First-principles data

Compound; Case; Theory; Hirshfeld spin on the OEt group
gaseous InH2(OEt)⁻; doublet, anion of: ethoxodihydridoindium; ωB97X-D3(BJ); 0.07